Formula & Symmetry & Functional & Result \\
\hline
trigonal CuSbPBr & P3m1 & MACE-MPA-0+D3(BJ) (machine-learned potential) & elastic constant C44 13.77 GPa; Poisson's ratio (Hill average) 0.358 \\
hexagonal NaMo3O9 & P6/mmm & PET-OMAD-S (machine-learned potential) & elastic constant C44 48.23 GPa \\